Calculated properties

Compound; Symmetry; Case; Functional; Remark; Result
H* on Si-terminated IrSi(011) (b < a < c) pre-covered with 8.9 Cl nm⁻²; -; surface cell area 1.57 nm²; rev-vdW-DF2; this method missed its lab check on clean surfaces; "E_form (ref. H2(g)) -0.57 eV; weakening of adsorption relative to the clean surface (positive if weaker) -0.21 eV"
In-Ga-Zn oxide (amorphous, 4:2:3 metal atomic ratio); -; "O atom (bonded to 2 In and 2 Zn; 2.99 Å from the defect) at an O vacancy holding one H (charge -1; as H on metal; the missing O was bonded to 2 In and 2 Zn; nearest metals In at 1.7 Å, In at 2.1 Å, Zn at 2.3 Å, Zn at 2.3 Å and In at 3.2 Å)"; HSE06 on r²SCAN geometries; "such values missed their lab check; a learned potential made the glass; metals trap two of the electrons, and in HSE06 such forms are almost never as stable as charge +1"; C_Q(¹⁷O) -0.67 MHz
gas-phase ligand exchange Ru(acac)2(CO)2 + BH3 → RuH(acac)(CO)2 + BH2OC(CH3)(CHC(CH3)(O)); -; acac: acetylacetonate; PW6B95-D3(BJ)//ωB97X-D3(BJ); not checked against measurements; enthalpy of reaction at 298 K -125.4 kJ/mol
amorphous InZnO_x (In/Zn = 1/2); -; O atom (neighbours Zn at 2.02 Å (which has 4 O), In at 2.14 Å (6 O), In at 2.18 Å (6 O)), non-defective cell, melt-quench realization 5; r²SCAN; "not checked against measurements; a learned potential made the glass"; initial-state O 1s core-level binding energy shift relative to the O average in the defect-free film 0.21 eV
[Cd(C10H12N2O8)(H2O)]2− in water; -; "distorted pentagonal bipyramidal, singlet, ligand bound by 2 amine N and 4 carboxyl O; ligand, in any protonation state: ethylenediaminetetraacetate"; B3LYP-D4/C-PCM with no outer waters; -; "Cd–O(carboxy) bond length, shortest 2.311 angstrom; d_max(Cd–O_carboxyl) 2.402 angstrom; shortest Cd–N(amine) bond length 2.460 angstrom; longest cadmium–amine N bond length 2.466 angstrom; distance between cadmium and the coordinated water oxygen 2.448 angstrom"
H on O's site in a stack of amorphous Ta2O5 between TiN(001) electrodes with 5.2 more O per nm²; -; 2.3 Å from the electrode's outer plane at interface 1, at a site bonded to 1 Ta + 1 Ti, 8.6×10¹³ per cm²; GGA-PBEsol; "one site in one model; the defect moves or rebonds away from this site; includes a wider rearrangement of the stack; not checked against measurements"; E^f at EF of the metal electrode, vs. H2 and O2 molecules 3.32 eV
4H-SiC; -; P(Si)-B(C) associate, 4H polytype, charge +1, spin 1/2, on the quasi-cubic site of C and the quasi-cubic site of Si, about C1 symmetry, nucleus: Si with 3 C at 1.87 to 1.90 Å and 1 B at 2.02 Å, 2.02 Å from the atom with the most spin; DD-PBE0 on HSE06 geometries; the isotropic part lacks core polarization; "Fermi-contact hyperfine coupling a for silicon-29 -3.28 MHz; ²⁹Si dipolar hyperfine coupling T (A∥ = a_iso + 2T) -14.3 MHz"
In-Ga-Zn oxide (amorphous, 2:1:3 metal atomic ratio); -; O atom (neighbours In at 2.03 Å (which has 6 O), In at 2.08 Å (5 O), In at 2.08 Å (6 O)), non-defective cell, melt-quench realization 4; HSE06 ΔSCF on r²SCAN geometries; "not checked against measurements; a learned potential made the glass"; ΔEB(O 1s) with respect to the pristine-film O average -0.47 eV
gaseous VMe4; -; name: tetramethylvanadium; binary-encounter-Bethe (BEB) theory on G0W0 levels//ωB97X-D3(BJ); not checked against measurements; "electron-impact total ionization cross section (TICS) at 8 eV 0.00527 Å²; electron-impact total ionization cross section (TICS) at 10 eV 0.162 Å²; electron-impact total ionization cross section (TICS) at 12 eV 1.04 Å²; electron-impact total ionization cross section (TICS) at 15 eV 3.02 Å²; electron-impact total ionization cross section (TICS) at 20 eV 7.26 Å²; electron-impact total ionization cross section (TICS) at 30 eV 13.0 Å²"
ZrHfO4; Pc, no. 7; W(Hf)-La(Zr) associate, polar orthorhombic phase, Hf and Zr in alternate (001) planes, charge -3, spin 1, about C1 symmetry, nucleus: Hf with 7 O at 2.06 to 2.24 Å, 3.34 Å from the atom with the most spin; HSE; "hardly checked against measurements for such a metal; the isotropic part lacks core polarization"; "isotropic hyperfine coupling constant of ¹⁷⁷Hf -2.86 MHz; dipolar ¹⁷⁷Hf hyperfine coupling constant T (A∥ = a_iso + 2T) 0.65 MHz"
reaction Pt(CO)* → Pt* + CO* on Si-terminated PtSi(011) (axes b < a < c) precovered with 12.7 Pt per nm²; -; surface cell area 1.58 nm²; harmonic transition-state theory on rev-vdW-DF2; "this method missed its lab check on clean surfaces' barriers; the surface itself rearranges; the layer rearranges into a lower form than its reference; the layer has a lower arrangement that the search missed; the barrier may be too high, as the path starts above the reactants' lowest state; counts from the reactant's rearranged layer; the top may be too high, as its layer is in a higher form than the reactant's; the layer is metastable"; "log10 of the forward rate constant in s⁻¹ at 200 °C 3.8; log10 of the forward rate constant in s⁻¹ at 300 °C 5.3; log10 of the forward rate constant in s⁻¹ at 400 °C 6.4"
substitutional germanium on an zirconium site in a-ZrB2; -; arithmetic mean over sites; r²SCAN; "not checked against measurements; a learned potential made the glass"; substitution energy relative to bulk Ge and bulk Zr 3.25 eV
HfSiO4; I41/amd; Al on Si's site next to Y on Hf's site, charge -1, spin 1/2, about Cs symmetry, nucleus: Si with 4 O at 1.62 to 1.63 Å, 3.49 Å from the atom with the most spin, mean of 2 alike; DD-PBE0 on HSE06 geometries; -; net unpaired spin inside the atomic Voronoi polyhedron 0.000 electrons
GaAl3P4; P-43m; interstitial Mn, an ordered alloy; r²SCAN; -; "Q_Bader(Mn), q = +2 0.94 e; Q_Bader(Mn), q = +1 0.73 e; Q_Bader(Mn), q = 0 0.56 e"
Ti2CN; I4_1/amd, no. 141; vacancy-assisted hafnium migration, ordered-alloy cell, substitutional defect at Ti as a complex with a Ti monovacancy; RPBE on r²SCAN geometries; "not checked against measurements; activation energies built on it missed their lab check"; "diffusion barrier along [100] 4.36 eV; upper bound on the barrier to 3D long-range migration, Em 4.97 eV; maximum saddle-point energy of the dopant-moving jumps, with the lowest dopant–vacancy pair as zero 4.19 eV"
the reaction SiH3CH3* → SiH2CH3* + H* on Si-terminated C54-TiSi2(111) precovered with 17.6 Ti per nm²; -; 1.36 nm² cell; rev-vdW-DF2; "not checked against measurements; the program warned about an electronic state; an adsorbed state may be short-lived; it may split as it lands"; energy of reaction with all species adsorbed separately -0.77 eV